First-principles data

| Crystal | Space group | Case | experiment | Functional | Remark | Result |
|---|---|---|---|---|---|---|
| SiO2/Si0.75Ge0.25(001) interface with the Si0.75Ge0.25 strained to Si | - | Si dangling bond (backed by two Si and one Ge, a model of the Pb1 centre) near the interface, 1.0 Å into the Si0.75Ge0.25 from interface 1, total charge 0, reaction: Si-H + H2O → Si-OH + H2 | - | HISS | one path at one site in one model; not checked against measurements | EIS − [E(neutral passivated site) + E(H2O, gas)] -0.08 eV; transition-state energy ETS referenced to the isolated neutral passivated dangling bond and H2O(g) 2.27 eV |
| HCl on fluorinated m-HfO2(001) (7.6 bridging F/nm²) | - | coverage 0.95 per nm², reacted: split into Cl (on Hf) and H (on O), 1 Cl-H bond opened | - | RPBE-D3//r2SCAN+rVV10 | not checked against measurements; one of several forms of this termination; the surface is metastable, as it has a lower form | E_ads for reactive adsorption from the gas phase (negative if exothermic) -1.04 eV |
| RhAl | Pm-3m | (100) surface, 17.9 Å slab, with a stepped cut in a cell of 4.21 × 4.21 Å, for the Rh atom 1.28 Å below the outermost atom | - | DFT (r2SCAN) | r2SCAN probably overstates the clean faces' magnetism | Bader effective charge Q -1.88 e; minimum Rh-Al distance 2.463 Å |
| amorphous Ta2O5 with 4.7×10¹⁴ OH/cm² | - | inhibitor layer of trimethoxy(propyl)silane (bound by Si(nPr)(OMe)3 + H* → SiC5H13O2* + CH4O), A = 1.27 nm² per cell | - | r2SCAN+rVV10 | this method missed its lab check on layers' densities and losses; one patch of a glass that a learned potential made; the slab has a lower form | ΔE_rxn per added molecule, 0 → 0.8 nm⁻² -1.30 eV; ΔE_rxn per added molecule, 0.8 → 1.6 nm⁻² -1.02 eV; ΔE_rxn per added molecule, 1.6 → 2.4 nm⁻² -0.68 eV |
| Co-for-Si substitution at the (110) twin interface in MnP-type NiSi | - | 0.68 nm² per solute atom | - | RPBE | not checked against measurements; the fracture surfaces are metastable | Rice-Wang ΔW_sep per solute, most favorable free-surface site on either side of the fracture (< 0 embrittling) 0.07 eV |
| polar Pca2₁ phase of Hf0.5Zr0.5O2 with 6.25 cat.% Lu and compensating vacancies on 1.56% of O sites | - | (111) film, +2% biaxial strain, one Hf15Zr15Lu2O63 SQS | - | r2SCAN+rVV10 | - | mean Bader net atomic charge on lutetium 2.21 e; mean Bader net atomic charge on hafnium 2.73 e; mean Bader net atomic charge on zirconium 2.69 e; mean Bader net atomic charge on oxygen -1.36 e |
| Ta2Si | I4/mcm | - | formation enthalpy = -0.434 eV/atom (298 K) | RPBE//rev-vdW-DF2 | - | E_f -0.55 eV per atom |
| H_fcc/Ru(0001) at θ_H = 1 | - | Ru atom (in HO4Ru; bonded to 4 O) of reacted RuO4 (turned into HO4Ru (with H from the slab, on Ru)), 0.99 nm⁻² coverage | - | PBEsol ΔSCF on r2SCAN+rVV10 geometries | not checked against measurements; other products may be lower; less sure for a transition metal in a compound | EB(Ru 3d5/2) + Φ(adsorbate-free surface) − EB(Ru 3d5/2 of Ru bonded to 4 O in gas-phase RuO4) -7.37 eV |
| one W adatom on free-standing monolayer h-BN with a four-atom hole (one N and its three neighbours) whose 6 rim atoms are replaced by O | - | - | - | rev-vdW-DF2 on r2SCAN+rVV10 geometries | the same calculation in r2SCAN+rVV10 missed its lab check | binding energy at the global-minimum site with respect to the free atom, positive if bound 0.38 eV; ΔETS for atom permeation, referenced to the gas-phase atom 0.70 eV; relative energy of the deepest site (zero: adatom on pristine sheet) -0.04 eV; energy difference between the penetration transition state and an adatom on the pristine sheet, positive if the transition state is higher 1.05 eV |
| magnesium oxide | - | B–B complex (BMg–BMg), energetically preferred configuration in each charge state | - | hybrid DFT (HSE06) | not checked against measurements | acceptor ionization energy (0/-) 6.30 eV; pressure derivative of the (0/-1) level position above the valence-band maximum 50 meV/GPa; pressure coefficient of the energy separation from the (0/-1) level up to the CBM 15 meV/GPa |
| CoAl | Pm-3m | free-standing 0.84 nm diameter [111] nanowire, 24 atoms per repeat, as Al12Co12, 300 K, current along the wire | - | RPBE on rescaled PBEsol geometries | not checked against measurements | ballistic conductance for a Fermi level shift of -0.2 eV 5.77 G₀; ballistic conductance for a Fermi level shift of -0.1 eV 6.39 G₀; ballistic conductance for a Fermi level shift of +0.1 eV 4.66 G₀; ballistic conductance for a Fermi level shift of +0.2 eV 5.71 G₀ |
| Cl-covered Al(100) at a coverage of 12.6 Cl atoms/nm², starting from the clean surface | - | surface area of 1.27 nm² per cell | - | RPBE//r2SCAN+rVV10 | a rebuilt layer, which a real surface needn't reach; r2SCAN+rVV10 missed its lab check on level shifts | vacuum level relative to the Fermi level 5.52 eV; change in work function from the unmodified surface 1.28 eV |
| the gas-phase protolysis ScCl3 + H2O2 → Sc(OOH)Cl2 + HCl | - | - | - | collision-limit rate theory on PW6B95-D3(BJ)//ωB97X-D3(BJ) | the same calculation in ωB97M-V missed its lab check on rates; no saddle was found, and the real rate may be far lower | log10 k∞ at 100 °C (upper limit, k∞ in cm³ molecule⁻¹ s⁻¹) -9.4; log10 k∞ at 200 °C (upper limit, k∞ in cm³ molecule⁻¹ s⁻¹) -9.4; log10 k∞ at 300 °C (upper limit, k∞ in cm³ molecule⁻¹ s⁻¹) -9.3; log10 k∞ at 400 °C (upper limit, k∞ in cm³ molecule⁻¹ s⁻¹) -9.3 |
| amorphous Si3N4 with 4.3 NH2 and 4.3 NH per nm² | - | reaction WF6 → WF5* + F* at a full inhibitor layer of acetylacetone (enol) (bound by Hacac + NH2* → C5H7O2* + NH3; 3.4 per nm²), 1.16 nm² cell | - | r2SCAN+rVV10 | not checked against measurements; from a constrained structure, not a true saddle; its edge-sharing tetrahedra may be unusually reactive; one patch of a glass that a learned potential made; the slab has a lower form | apparent barrier (transition state vs. separated reactants) 1.05 eV; reaction barrier from the adsorbed state 1.39 eV; shift of the transition-state energy by the inhibitor, inhibited less uninhibited surface, each at its best site 1.59 eV |
| the gas-phase reaction B(NMe2)2(OiPr) → B(NMe2)2 + OiPr | - | - | - | a collision-limit estimate on PBE0-D3(BJ) | not checked against measurements | maximum possible log10 k∞ at 200 °C, k∞ in s⁻¹ -35.8; maximum possible log10 k∞ at 300 °C, k∞ in s⁻¹ -26.0; maximum possible log10 k∞ at 400 °C, k∞ in s⁻¹ -19.1 |
| alpha-MoSi2 | I4/mmm | r2SCAN structure | - | PBEsol + Boltzmann transport with a constant mean free path | the same calculation in r2SCAN missed its lab check | ordinary RH at 295 K (H ∥ a, low-field limit, negative if electron-like) -13.4 ×10⁻¹⁰ m³/C; low-field ordinary RH (295 K, H ∥ c) 40.7 ×10⁻¹⁰ m³/C; directional mean of the ordinary Hall coefficient for ωcτ ≪ 1 at 295 K (RH < 0 for electrons) 4.62 ×10⁻¹⁰ m³/C |